First-principles data

When Tl5MnCl8 [Cmmm] is calculated with r2SCAN+U+rVV10, the theoretical min. direct gap is 0.12 eV and the theoretical E_g (with SOC) is 0.11 eV.

When CrCm2O6 [C2/c, #15] is calculated with DFT-HSE06, the theoretical min. direct gap is 2.62 eV and the theoretical E_g (with SOC) is 2.13 eV.

When Ca2MgBi2 [Cmc21, #36] is calculated with GW (G₀W₀@r2SCAN), the theoretical min. direct gap is 1.33 eV, the QP weight at the VBM is 0.77, the QP weight at the CBM is 0.76, the theoretical E_g (with SOC) is 0.68 eV and the theoretical minimum direct band gap with spin-orbit coupling is 0.93 eV.

When CsCuNiF5 [Imma, #74] is calculated with DFT-HSE06, the theoretical min. direct gap is 4.23 eV.

We ran DFT-HSE06 on NaNdMo2O8 [I-4] (remark: 4f levels left out) and found that its theoretical min. direct gap is 4.90 eV.

We ran DFT-HSE06 on CeHgF6 [Fm-3m, #225] and found that its theoretical min. direct gap is 4.20 eV, its theoretical E_g (with SOC) is 3.93 eV and its theoretical minimum direct band gap with spin-orbit coupling is 3.93 eV.

We ran DFT-HSE06 on Al2V4O9 [C2/c, #15] and found that its theoretical min. direct gap is 2.33 eV.

We ran DFT-HSE06 on HfCoRuGa [F-43m, #216] and found that its theoretical min. direct gap is 0.16 eV, its theoretical E_g (with SOC) is 0.15 eV and its theoretical minimum direct band gap with spin-orbit coupling is 0.15 eV.

When K2Na2OsO6 [C2/m, #12] is calculated with DFT-HSE06, the theoretical min. direct gap is 2.52 eV, the theoretical E_g (with SOC) is 2.45 eV and the theoretical minimum direct band gap with spin-orbit coupling is 2.45 eV.

We ran DFT-HSE06 on Sr2BiSbO6 [C2/m, #12] and found that its theoretical min. direct gap is 4.00 eV, its theoretical E_g (with SOC) is 2.86 eV and its theoretical minimum direct band gap with spin-orbit coupling is 3.72 eV.

When BiGaO3 [Pmc21] is calculated with DFT-HSE06, the theoretical min. direct gap is 3.92 eV, the theoretical E_g (with SOC) is 3.37 eV and the theoretical minimum direct band gap with spin-orbit coupling is 3.63 eV.

We ran DFT-r2SCAN on K2Na2IrO4 [P21/c, #14] and found that its theoretical min. direct gap is 1.21 eV and its theoretical E_g (with SOC) is 1.07 eV.

When FeTiAsO6 [P-31c, #163] is calculated with r2SCAN+U, the theoretical min. direct gap is 2.26 eV.

We ran r2SCAN+rVV10 on TlAgNpCl6 [P-31c] and found that its theoretical min. direct gap is 1.39 eV and its theoretical E_g (with SOC) is 1.31 eV.

When Mg2Al2Te2Se3 [P-3m1, #164] is calculated with r2SCAN+rVV10, the theoretical min. direct gap is 2.57 eV and the theoretical E_g (with SOC) is 2.05 eV.

We ran r2SCAN+rVV10 on Ba3AlAs3 [Pnma, #62] and found that its theoretical min. direct gap is 0.71 eV.